When orthorhombic CsPbI<sub>2</sub>Br (space group Pnma) is calculated with BLYP, the unit-cell parameter a is 9.335 angstrom, the length of lattice vector b is 12.123 angstrom and the c-axis lattice parameter is 9.011 angstrom.
Measurements on CsAuI3 (I4/mmm) find an optical gap of 1.31 eV (distorted perovskite, optical reflectivity). We ran G₀W₀@r2SCAN on tetragonal CsAuI<sub>3</sub> perovskite (geometry optimized at the r²SCAN+rVV10 level) and found that its calculated minimum vertical gap between the valence and conduction bands is 0.93 eV.